Calculations on monoclinic AlGaIn2Se4 in Cm with rSCAN yield a theoretical energy band gap of 1.0 eV.
Calculations on orthorhombic MnPt5 in Cmmm with HSE03 yield a theoretical energy band gap of 0.0 eV.